DFT results

| Formula | Symmetry | Case | Functional | Remark | Result |
|---|---|---|---|---|---|
| Mo | Im-3m | interstitial N at the 1/2⟨111⟩ screw dislocation, Burgers vector 1/2⟨111⟩, line along ⟨111⟩, one defect per 8.1 Å of line | GGA-PBEsol | - | N nearest-neighbour distance at the dislocation core 2.08 Å; Löwdin Q(N), core site -0.66 e; separation between the most favourable binding site and the centre of the dislocation core 1.4 Å; Voronoi excess volume of its most favourable core site before segregation 2.8 % |
| SiC (carborundum) | #216 | N on C's site at the Si core of the Lomer edge dislocation, Burgers vector 1/2⟨110⟩, line along ⟨110⟩, glide plane (001), core structure: 5/7 ring, one defect per 12.3 Å of line | r²SCAN | the crystal between the cell's cores is strongly sheared | nearest-neighbor distance of N at the dislocation core, charge state +1 1.81 Å; Löwdin atomic charge of N at the dislocation core (defect charge state +1) -0.87 e; separation between the most favourable binding site and the centre of the dislocation core in charge state +1 3.5 Å; excess Voronoi volume of its most stable site in the clean dislocation core, for charge state +1 -8.1 % |
| C (carbon) | #227 | N on C's site at the 30° Shockley partial, Burgers vector 1/6⟨112⟩, line along ⟨110⟩, glide plane (111), core structure: glide set, with its core atoms paired along the line, one defect per 10.1 Å of line | r²SCAN | - | nearest-neighbor distance of N at the dislocation core, charge state 0 1.44 Å; Löwdin atomic charge of N at the dislocation core (defect charge state 0) -0.24 e; Hirshfeld μ(N), core site, charge state 0 0.05 μB; separation between the most favourable binding site and the centre of the dislocation core in charge state 0 0.9 Å; excess Voronoi volume of its most stable site in the clean dislocation core, for charge state 0 5.1 % |
| Si (elemental silicon) | #227 | interstitial N at the 90° Shockley partial, Burgers vector 1/6⟨112⟩, line along ⟨110⟩, glide plane (111), core structure: glide set, with the double-period reconstruction, one defect per 15.4 Å of line | r²SCAN | - | nearest-neighbor distance of N at the dislocation core, charge state 0 1.76 Å; Löwdin atomic charge of N at the dislocation core (defect charge state 0) -0.92 e; Hirshfeld μ(N), core site, charge state 0 0.03 μB; separation between the most favourable binding site and the centre of the dislocation core in charge state 0 1.0 Å; excess Voronoi volume of its most stable site in the clean dislocation core, for charge state 0 2.0 % |
| Rh | Fm-3m | interstitial N at the 1/2⟨110⟩ 60° dislocation, Burgers vector 1/2⟨110⟩, line along ⟨110⟩, glide plane (111), one defect per 8.0 Å of line | GGA-PBEsol | - | shortest interatomic distance to N in the bulk crystal 1.99 Å; Lowdin charge of N, bulk -0.58 e |
| ZnO (zinc monoxide) | #186 | N on O's site at the threading screw (c-type) dislocation, [0001] Burgers vector, [0001] line, energetically preferred core among those found, defect–defect distance along the line 10.4 Å | r²SCAN | - | nearest-neighbour distance of N in the bulk, charge state 0 1.95 Å; q_Löwdin(N), bulk, defect charge 0 -1.40 e; Hirshfeld magnetic moment of N in the bulk in charge state 0 0.48 μB; relaxation volume in the bulk, charge state 0 0.2 Å3 |
| Ir | Fm-3m | interstitial N at the 1/2⟨110⟩ 60° dislocation, Burgers vector 1/2⟨110⟩, line along ⟨110⟩, glide plane (111), one defect per 8.1 Å of line | GGA-PBEsol | - | N nearest-neighbour distance at the dislocation core 1.94 Å; Löwdin Q(N), core site -0.59 e; separation between the most favourable binding site and the centre of the dislocation core 3.5 Å; Voronoi excess volume of its most favourable core site before segregation 5.3 % |
| W (wolfram) | #229 | interstitial N at the 1/2⟨111⟩ 71° mixed dislocation, b = 1/2⟨111⟩, line direction ⟨111⟩, slip plane (110), defect spacing of 8.2 Å along the line | GGA-PBEsol | - | shortest interatomic distance to N in the bulk crystal 1.92 Å; Lowdin charge of N, bulk -0.62 e |